optB88-vdW predicts that Y2ZnAl3 (space group P3m1) (constrained to the Y2ZnGa3 lattice) has a density of electronic states g(E) within roughly 0.2 eV on either side of the Fermi level of 0.513 states/eV per atom.
HSE06 predicts that CoTeI (space group Pmmn) ([100] axis strained by +2.4%, remaining dimensions unchanged) has a density of electronic states g(E) within roughly 0.2 eV on either side of the Fermi level of 0.201 states/eV per atom.
r2SCAN+SOC gives cubic BaFeO3 (space group Pm-3m) (+2.4% biaxial strain in the (111) plane, other dimensions held) a density of electronic states g(E) within roughly 0.2 eV on either side of the Fermi level of 0.175 states/eV per atom, a highest spin magnetic moment among all atomic sites of 3.506 μ_B and a highest atom-resolved orbital moment m_L in absolute value of 0.015 μ_B.
HSE06 predicts that Al4N2PSb (space group Pm) (+1% uniaxial strain along [001]) has a density of electronic states g(E) within roughly 0.2 eV on either side of the Fermi level of 0.095 states/eV per atom.
WC gives Nd2AuZnSi2 (space group P-6m2) a density of electronic states g(E) within roughly 0.2 eV on either side of the Fermi level of 1.561 states/eV per atom, a spin polarization ratio near the Fermi energy of 87.28 % and a highest spin magnetic moment among all atomic sites of 3.608 μ_B.
rev-vdW-DF2 gives BaZn3Si (space group I4mm) a density of electronic states g(E) within roughly 0.2 eV on either side of the Fermi level of 0.400 states/eV per atom.
rev-vdW-DF2 predicts that Ba2IrZnN (space group P4/mmm) ([110] axis strained by +2%, remaining dimensions unchanged) has a density of electronic states g(E) within roughly 0.2 eV on either side of the Fermi level of 0.506 states/eV per atom, a strain-induced change in total energy of 2.032 meV atom⁻¹ and a σ_uniaxial (tensile > 0) of 1.258 GPa.
optB88-vdW predicts that AgTaPt2 (space group Pmm2) has a density of electronic states g(E) within roughly 0.2 eV on either side of the Fermi level of 0.575 states/eV per atom and a mean Fermi speed of 5.256 10⁵ m/s.
MN15-L gives hexagonal YSi2 a density of electronic states g(E) within roughly 0.2 eV on either side of the Fermi level of 0.575 states/eV per atom and a mean Fermi speed of 7.068 10⁵ m/s.
TPSS predicts that Y2ZnAlC (space group P4/mmm) has a density of electronic states g(E) within roughly 0.2 eV on either side of the Fermi level of 0.660 states/eV per atom.
LDA gives Pt2Mo-type VNi2 (space group Immm) a density of electronic states g(E) within roughly 0.2 eV on either side of the Fermi level of 0.858 states/eV per atom and a mean Fermi speed of 3.494 10⁵ m/s.
r2SCAN+D3(BJ) predicts that Hf2TiSe3Te3 (space group P3m1) (P = 1.5 GPa) has a density of electronic states g(E) within roughly 0.2 eV on either side of the Fermi level of 0.237 states/eV per atom.
r2SCAN gives Sc6Sn2C (space group Fm-3m) a density of electronic states g(E) within roughly 0.2 eV on either side of the Fermi level of 1.038 states/eV per atom.
rev-vdW-DF2 predicts that CrB-type NbB (shear strain of +4.5% between the [001] and [010] directions) has a density of electronic states g(E) within roughly 0.2 eV on either side of the Fermi level of 0.243 states/eV per atom, a mean Fermi speed of 5.869 10⁵ m/s, a strain-induced change in total energy of 13.53 meV atom⁻¹ and a shear stress component of 8.320 GPa.
r2SCAN+D3(BJ)-ATM predicts that L21 ZrPd2In has a density of electronic states g(E) within roughly 0.2 eV on either side of the Fermi level of 0.633 states/eV per atom and a mean Fermi speed of 4.368 10⁵ m/s.
BLYP predicts that TaAl (space group P4/nmm) (constrained to the WAl lattice) has a density of electronic states g(E) within roughly 0.2 eV on either side of the Fermi level of 0.745 states/eV per atom and a mean Fermi speed of 4.402 10⁵ m/s.
LDA gives ZrTiPdIn (space group P4mm) a density of electronic states g(E) within roughly 0.2 eV on either side of the Fermi level of 0.992 states/eV per atom.
LAK gives A15 V3Rh (remark: doubtful: the average over energy may be far from the value at the Fermi level itself, and can even change the other way) a density of electronic states g(E) within roughly 0.2 eV on either side of the Fermi level of 0.608 states/eV per atom.
PBEsol gives Pt2Te (space group P63/mmc) (+1.5% [1-100] uniaxial strain) a density of electronic states g(E) within roughly 0.2 eV on either side of the Fermi level of 0.472 states/eV per atom, a strain-induced change in total energy of 1.304 meV atom⁻¹ and a σ_uniaxial (tensile > 0) of 1.458 GPa.
optB88-vdW gives Y2CuAl (space group P4/mmm) a density of electronic states g(E) within roughly 0.2 eV on either side of the Fermi level of 0.716 states/eV per atom and a mean Fermi speed of 3.280 10⁵ m/s.
WC gives InZrCu4 (space group F-43m) a density of electronic states g(E) within roughly 0.2 eV on either side of the Fermi level of 0.643 states/eV per atom.
HSE06 predicts that La4Zn3Ga (space group R-3m) has a density of electronic states g(E) within roughly 0.2 eV on either side of the Fermi level of 0.882 states/eV per atom.
HSE06 predicts that TiPt3In2 (space group P4/mmm) has a density of electronic states g(E) within roughly 0.2 eV on either side of the Fermi level of 0.263 states/eV per atom.
PBEsol+SOC predicts that VRh (space group Cmmm) (+4.5% isotropic strain within the (100) plane) has a density of electronic states g(E) within roughly 0.2 eV on either side of the Fermi level of 0.846 states/eV per atom and a mean Fermi speed of 2.363 10⁵ m/s.